Calculated properties

Compound	Symmetry	Case	Functional	Result	observed
NbSb	P6_3/mmc	-	GGA-PBE	enthalpy of formation -0.14 eV atom⁻¹	-
Hf2NbTe2	I4/mmm	-	r2SCAN+rVV10	cell volume per atom 24.0 Å3/atom	-
K3CrF6	Fm-3m	double counting: following, kelvin: 600	PBEsol+DMFT at 600 K	magnetic-ion contribution to the states at the poorer edge of the DMFT gap (0 if there is no gap or a wide band sets it) 88 %; mean long-time local moment on chromium in dynamical mean-field theory 2.9 μB	-
gamma-Fe2WO6	-	-	r²SCAN	G 73 GPa; Young's modulus 195 GPa	-
Be2ScF7	C2/m	-	r²SCAN	cell volume per atom 16.8 Å3/atom	-
Rb2RhH5	Cmcm	-	HSE	theoretical VBM–CBM gap 2.39 eV	-
PtRhF8	C2	-	r²SCAN	density 5.89 g/cm3; crystal binding energy relative to isolated atoms 3.36 eV atom⁻¹	-
Hf4FeP	P4/mcc	-	r²SCAN	total magnetic moment per atom 0.14 μB per atom	-
CaAuSb	P63mc	-	HSE	theoretical VBM–CBM gap 0.00 eV	-
Na2Nb3O6	P-62m	-	r²SCAN	enthalpy of formation -2.51 eV atom⁻¹	-
PbScSnF7	P4/nmm	-	r2SCAN+rVV10	theoretical VBM–CBM gap 0.59 eV	-
L21 Ni2TiIn	-	-	r²SCAN	cell volume per atom 13.9 Å3/atom	-
Lu2Rh14In3	R-3m	-	r²SCAN	total magnetic moment per atom 0.26 μB per atom	-
AuBrF	Ibam	-	r2SCAN+rVV10	decomposition energy ΔE_d (compound minus competing phases) 38 meV/atom	-
CuCr2O7	P21	-	r2SCAN+U	cell volume per atom 13.4 Å3/atom	-
Na2Mn3O7	P-1	-	r2SCAN+rVV10	total magnetic moment per atom 0.00 μB per atom	-
TcO2·2H2O	C2/m	-	r2SCAN+rVV10	cell volume per atom 7.7 Å3/atom	-
SrZn2As2	P-3m1	start: HSE06	G0W0 from HSE06	minimum direct G0W0 band gap (HSE06 starting point) 1.56 eV; E_g^dir − E_g (HSE06+G0W0) 0.00 eV	-
ordered Mg0.5Hg0.5I	P-3m1	-	HSE	theoretical E_g^dir 3.44 eV	-
ZrMoI2Cl5	P2/c	-	r2SCAN+U	density 3.07 g/cm3; decomposition energy ΔE_d (compound minus competing phases) 18 meV/atom	-
NaCdVO4	Cmcm	-	GGA-PBE	density 4.27 g/cm3; decomposition energy ΔE_d (compound minus competing phases) -36 meV/atom; crystal binding energy relative to isolated atoms 4.81 eV atom⁻¹	-
HfTa2O6F2	Cm	-	HSE	theoretical E_g^dir 5.38 eV	-
CsKTe3	Cmc21	-	r2SCAN+rVV10	enthalpy of formation -0.86 eV atom⁻¹	-
CsLiMn2Sb2	P4mm	-	r2SCAN+rVV10	enthalpy of formation -0.49 eV atom⁻¹	-
LiMn2Zn2P3	Imm2	-	HSE	theoretical E_g^dir 1.65 eV	-
La3Si2B12	Cmmm	-	r²SCAN	G 122.3 GPa; Young's modulus 291 GPa	-
KNbI6	R-3	-	r2SCAN+rVV10	cell volume per atom 41.8 Å3/atom	-
Ti2CoCu3Al2	Pn-3m	-	GGA-PBE	total magnetic moment per atom 0.00 μB per atom	-
UNi2P2	I4/mmm	-	r²SCAN	total magnetic moment per atom 0.00 μB per atom	-
LaC2	Pa-3	-	GGA-PBE	density 5.04 g/cm3; decomposition energy ΔE_d (compound minus competing phases) 218 meV/atom; crystal binding energy relative to isolated atoms 6.60 eV atom⁻¹; electronic DOS g(E_F) 0.47 per eV per atom	LaC2 (α, tetragonal, I4/mmm): density = 5.35 g/cm³ (X-ray)
ScCu2	I4/mmm	-	r²SCAN	cell volume per atom 14.8 Å3/atom	-
Li2WSe4	I-42m	-	DD-r2SCANH with spin-orbit coupling	DD-r2SCANH minimum direct gap minus fundamental gap 0.38 eV	-